Calculated properties

| crystal | symmetry | system | experiment | functional | remark | result |
|---|---|---|---|---|---|---|
| PdAu7 intermetallic | Fm-3m | - | - | MS-PBEl | - | DOS within ~0.2 eV of E_F 0.319 states/eV per atom |
| ordered Ba0.75Ca0.25 | Fm-3m | constrained to the Ba3Sr lattice | - | MS2 | - | DOS within ~0.2 eV of E_F 1.677 states/eV per atom |
| Ti3Ru4Al intermetallic | Pmmm | - | - | LDA | - | DOS within ~0.2 eV of E_F 0.373 states/eV per atom |
| ordered MoSi0.75Ge0.25 | C2/m | - | - | OFR2 | - | DOS within ~0.2 eV of E_F 0.725 states/eV per atom |
| calcium ruthenium antimonide CaRu2Sb2 | I4/mmm | - | - | PBEsol | - | DOS within ~0.2 eV of E_F 0.366 states/eV per atom; G_Hill 40.72 GPa; Hill Young's modulus E_H 107.9 GPa; elastic stiffness coefficient c11 167.6 GPa; elastic stiffness coefficient c12 81.97 GPa; elastic stiffness coefficient c13 67.93 GPa |
| lanthanum zinc silicide LaZnSi | P-6m2 | - | - | LDA | - | DOS within ~0.2 eV of E_F 0.902 states/eV per atom; mean Fermi velocity ⟨v_F⟩ 2.909 10⁵ m/s |
| In2Ga2PSb3 | R3m | - | - | r²SCAN+rVV10 | - | DOS within ~0.2 eV of E_F 0.025 states/eV per atom |
| D03 trimanganese silicide | - | under uniaxial strain of -3.6% in the [001] direction, other dimensions fixed | unstrained Mn3Si (DO3, Fm-3m): ordered moment = 0.19 μB (for Mn, A,C site) | rVV10 | doubtful | DOS within ~0.2 eV of E_F 0.995 states/eV per atom; mean Fermi velocity ⟨v_F⟩ 1.718 10⁵ m/s; degree of spin polarisation around E_F 73.93 %; maximum spin magnetic moment on a single atom 2.200 μ_B; applied uniaxial stress (σ > 0 for tension) -11.79 GPa |
| NiPtAl2 intermetallic | P4/mmm | -0.8% strain applied along the [001] axis | - | GAM | - | DOS within ~0.2 eV of E_F 0.399 states/eV per atom; mean Fermi velocity ⟨v_F⟩ 7.039 10⁵ m/s; strain energy E_s 0.129 meV atom⁻¹; applied uniaxial stress (σ > 0 for tension) -0.482 GPa |
| Nb3Ru intermetallic | P4/mmm | - | - | PBEsol | - | DOS within ~0.2 eV of E_F 0.547 states/eV per atom; mean Fermi velocity ⟨v_F⟩ 5.546 10⁵ m/s; direction-averaged ω_p 6.079 eV; bare in-plane plasma frequency ω_p,ab 6.220 eV; ω_p ∥ c 5.788 eV; ρ_0λ averaged over transport directions 9.398 10⁻¹⁶ Ω m² |
| Y2ZnAl3 intermetallic | P3m1 | - | - | r²SCAN+SOC | - | DOS within ~0.2 eV of E_F 0.412 states/eV per atom |
| Ti3S3Se2Te | R3 | at a pressure of 1.5 GPa | - | HSE06+D3(BJ) | - | DOS within ~0.2 eV of E_F 0.153 states/eV per atom |